DFT results

r²SCAN+rVV10 run on hydroxylated α-cristobalite SiO₂(101) with 4.9 single silanols per nm², etch step (*CH2)2(*O)SiF + H(g) → (*CH2)(*O)SiHF + *CH2• (H• breaking the Si-C back bond, from the Si side; CH2 in place of two of the site's O neighbours), 1.63 nm² cell (remark: this method missed its lab check on barriers; semilocal DFT tends to lower or remove radicals' barriers) finished: reaction barrier with respect to the adsorbed reactant = 0.65 eV, highest overall barrier between any state and a later state on the energy profile = 0.65 eV
optB88-vdW//rev-vdW-DF2 run on reaction Zr(N(CH3)2)3Cp(g) + 13/2 Al(CH3)3(g) → ZrAl3(s) + 7/2 Al(CH3)2Cp(g) + 3 CH3NCH2(g) + 14 H2(g) (remark: this method missed its lab check, putting depositions too far uphill) finished: reaction energy (electronic) = 10.46 eV, reaction free energy at 200 °C with each gas at 1 bar = 2.00 eV, reaction free energy at 300 °C with each gas at 1 bar = 0.72 eV, reaction free energy at 400 °C with each gas at 1 bar = -0.59 eV
r²SCAN+rVV10 run on bare InP(111)A(2×2) slab, reaction SiH4(g) → SiH3* + H* (dissociative adsorption; SiH3 goes to the P atom and H to the In atom) at two bonded surface atoms (bare In and bare P), 1.80 nm² cell finished: Bader charge of reacting In (TS) = 0.93 e, Bader charge of reacting P (TS) = -0.95 e, Bader charge of reacting Si (TS) = 2.60 e, Bader charge of reacting H (TS) = -0.60 e
r²SCAN+rVV10 run on a free-standing (100) film of 6 cation layers cut from polar orthorhombic (Pca21) ZrO2, polar axis c, 1×2 cell, bare, doped with 1 Be for Zr and 1 O vacancy per 51 Å² cell, dopants in the middle layers (remark: not checked against measurements; the doped film is only metastable) finished: mean CN_eff(Be) = 3.0, average bond length around beryllium = 1.565 Å, average Bader charge on the beryllium atoms = 1.73 e, shortest Be–V_O distance = 2.77 Å, change in bond vectors far from the dopant atoms (mean) = 0.11 Å
rev-vdW-DF2 run on SiH₂I adsorbate on Si-terminated TaSi₂(101̄2) bearing 9.2 Cl atoms nm⁻², 1.53 nm² cell (remark: the surface itself rearranges; the layer rearranges into a higher form than its reference, and a lower one may exist; the layer has a lower arrangement that the search missed; may include a further rebuilding of the surface; the layer is metastable) finished: Bader charge on the adsorbate (net) = 0.07 e, change in surface work function after adsorption = -0.07 eV, maximum harmonic vibrational wavenumber of the adsorbate = 2163 cm^-1
r²SCAN+rVV10 run on orthorhombic antipolar polymorph of Hf₀.₅Zr₀.₅O₂ with Pbca symmetry, clamped to the polar phase's (011) plane at -1% biaxial strain, in its own lowest orientation, one quasi-random Hf16Zr16O64 cell finished: mean Bader charge on Hf atoms = 2.73 e, mean Bader charge on Zr atoms = 2.69 e, mean Bader charge on O atoms = -1.35 e
harmonic transition-state theory on optB88-vdW//rev-vdW-DF2 run on dissociation of adsorbed HI into H and I on the mixed Al/Co-terminated (110) surface of CoAl at a precoverage of 3.3 I per nm², 0.91 nm² cell (remark: the same calculation in rev-vdW-DF2 missed its lab check on clean surfaces' barriers; the saddle is mainly another motion than the bond's breaking) finished: log10(k_f/s⁻¹) at 200 °C = 12.2, log10(k_f/s⁻¹) at 300 °C = 12.3, log10(k_f/s⁻¹) at 400 °C = 12.3, log10 of the reverse rate constant in s⁻¹ at 300 °C, per site at unit coverages = -8.3
RPBE run on Rh_1 on Ni(100) finished: distance to the closest Ni atom at the transition state for the easiest surface hop = 2.29 Å, z_TS − z_top(clean) for the lowest-barrier hop = 1.78 Å, q_Bader(TS), lowest-barrier hop = -0.12 e, adatom spin moment magnitude (Hirshfeld) at the lowest-barrier hopping saddle point = 1.28 Bohr magnetons
DD-PBE0 on HSE06 geometries run on zinc-blende SiGe, substitutional Cr impurity at the Si site, an ordered alloy, charge 0, spin 1, about Td symmetry, nucleus: Si with 4 Ge at 2.40 Å, 5.53 Å from the atom with the most spin, mean of 6 alike (remark: may be spin-contaminated) finished: spin density integrated over the atom's Voronoi cell = -0.001 electrons
r2SCAN run on interstitial Rh atom in amorphous SiOC with 9% C and no H, charge -1, Fermi level at mid-gap, mean over cells' lowest sites (remark: not checked against measurements; the glass is a bond-switching model) finished: E_sol (ref. bulk Rh) = 3.05 eV, solution energy relative to a free Rh atom = -2.35 eV
HSE06 run on cubic Y2O3 (Ia-3), Al on Y's site next to Hf on Y's site, in its lowest form at each charge (remark: not checked against measurements) finished: relaxation volume of the defect with charge +1, electron chemical potential at the VBM = -16.0 Å3, V_rel (q = +1, E_F = CBM) = -11.4 Å3, lowest (most negative or least positive) strain derivative of the formation energy among defect orientations, (001) biaxial tension, charge state +1, Fermi level at the valence band maximum = 130 meV/%, max. slope of formation energy vs. (001) biaxial tensile strain across orientational variants of the defect, q = +1, E_F = VBM = 171 meV/%, rate of change of the formation energy with uniaxial-stress tensile strain along [110], q = +1, Fermi energy at the valence band edge, lowest value over orientations = -19 meV/%, max ∂E_form/∂ε for [110] uniaxial stress, tension positive, maximum taken over orientations, charge state q = +1, ε_F = VBM = 124 meV/%
ωB97X-D3(BJ) run on gas-phase reaction Si(CH3)3(OCH3) + SiH3NHSiH3 → Si(CH3)3(N(SiH3)2) + CH3OH, second reactant: a molecular model of an imide bridge; surface modeled: silicon nitride finished: entropy change of the reaction at 298 K and 1 bar = -20.6 J/(mol K)